At the GGA-PBEsol level, rhombohedral HfTa2C2 (R-3m) shows a formation energy of -0.80 eV/atom.
At the r²SCAN level, the (120) surface of Sc2V3C4 (I4/m) shows a surface energy of 1.75 J/m2.